Computed values

| Formula | Symmetry | System | Theory | Remark | Result |
|---|---|---|---|---|---|
| IGZO | P2/m | Sn on the In site paired with Sn on the In site (Sn_In–Sn_In), an ordered alloy | HSE06 | - | binding energy E_b (p-type limit, E_F = E_v, isolated defects minus complex) -0.44 eV; binding energy E_b (E_F = E_v + E_g/2, isolated defects minus complex) -0.44 eV; binding energy E_b (n-type limit, E_F = E_c, isolated defects minus complex) -0.44 eV; binding energy E_b (neutral pair from neutral constituents, isolated defects minus complex) -0.44 eV |
| GaPSeS3 | P1 | antisite S on the Ga sublattice (S_Ga) | r2SCAN with HSE06 band edges | - | E(+2/+1) - E_VBM 0.21 eV; E_CBM - E(+2/+1) 2.93 eV; E(0/-1) - E_VBM 1.24 eV; E_CBM - E(0/-1) 1.90 eV |
| CuGePS | R3m | Dy on Cu's site | HSE06 | further charges may be stable; 4f levels left out | E(+2/+1) - E_VBM 0.54 eV; E_CBM - E(+2/+1) 0.10 eV; E(+1/0) - E_VBM 0.62 eV; E_CBM - E(+1/0) 0.03 eV |
| Si3N4 | - | As migration by the interstitial mechanism, β-phase, charge -1 | RPA+ on r2SCAN's orbitals | this method missed its lab check | ΔE_m ([0 0 1] direction) 0.36 eV |
| PtSi3P2 | P1 | Pt vacancy, site 1a at 0 0 0, in the growth that favours it most | r2SCAN with HSE06 band edges | - | formation energy (charge +2, Fermi level at VBM) 3.45 eV; formation energy (charge +1, Fermi level at VBM) 3.62 eV; formation energy (charge 0, Fermi level at VBM) 3.27 eV; formation energy (charge -1, Fermi level at VBM) 3.84 eV; formation energy (charge -2, Fermi level at VBM) 4.86 eV; formation energy (charge -3, Fermi level at VBM) 6.24 eV |
| HfIn | P4/mmm | (100) surface, ending in Hf over In | r2SCAN | - | work function Φ 3.37 eV |
| boron nitride | F-43m | Si on the B site paired with Si on the B site (Si_B–Si_B) | HSE06 | shallow levels aren't counted | maximum stable charge 2 e; lowest stable charge state 0 e |
| Cu2MgTiS4 | I-42m | F on S's site | r2SCAN with HSE06 band edges | further charges may be stable | zero-phonon line energy E_ZPL for capture of a hole by the defect with charge 0 1.57 eV; lattice reorganization energy λ (h⁺ capture, initial q = 0) 0.19 eV; avg. phonon energy (h⁺ capture at q = 0) 43 meV; Huang–Rhys factor (lower bound) for hole capture in the 0 charge state 4.4; classical barrier for nonradiative hole capture in charge state 0 2.58 eV; free-to-bound emission peak (radiative hole capture, initial q = 0) 1.39 eV |